DFT results

WMo2 (I4/mmm) / PBEsol (remark: without LO-TO splitting) / maximum zone-center phonon frequency (no LO-TO splitting): 259 cm^-1
ordered Mg2Si0.75Ge0.25 (Pm-3m) / HSE06 (remark: doubtful: it includes the strain energy of another functional's geometry) / formation energy referenced to the Fm-3m phases of Mg2Si and Mg2Ge: 0.050 meV/atom